Simulation summary

Within PBEsol+DMFT, hexagonal Fe3Sn (+2.4% (0001) biaxial strain, out-of-plane dimension fixed) is found to have a largest local d moment surviving at long times in the paramagnet of 2.022 μ_B and a largest instantaneous d-shell magnetic moment of 2.457 μ_B.

Within PBEsol, orthorhombic Er2Ni2Sn intermetallic (Immm) (in the unit cell of Y2Ni2Sn) is found to have a theoretical band gap of 0.00 eV.

rhombohedral Ga7P3As3Sb (R3m) (uniaxial strain ∥ [0001]: +2.4%) was studied in r²SCANh, where its average volume per atom equals 22.7 A^3/atom.

orthorhombic Sr2Y2CuAgSe6 (Amm2) was studied in MACE-MPA-0 (machine-learned potential), where its lowest zone-center optical phonon frequency (negative if imaginary) equals 43.49 cm⁻¹.

orthorhombic Pt3Au6ZnHg2 intermetallic (Cmm2) was studied in PBEsol, where its lowest zone-center optical phonon frequency (negative if imaginary) equals 47.03 cm⁻¹.

tetragonal CsK4CuO2S (P4/mmm) was studied in HISS+SOC, where its Debye temperature (elastic) equals 228.3 K.

Ta3Co3Rh2 (Amm2) was studied in PBEsol, where its heat of formation equals -0.30 eV per atom.

tetragonal Ti4WNi3 intermetallic (P4/mmm) was studied in EAM (force field) (remark: doubtful: it relaxed to a cell whose proportions differ from the given one's by over 8%), where its arithmetic mean of the Voigt and Reuss shear moduli equals 55.57 GPa, its VRH-averaged elastic modulus E equals 147.8 GPa, its elastic stiffness coefficient c11 equals 184.7 GPa, its elastic stiffness coefficient c12 equals 126.1 GPa, its elastic stiffness coefficient c13 equals 128.0 GPa and its elastic stiffness coefficient c33 equals 168.2 GPa.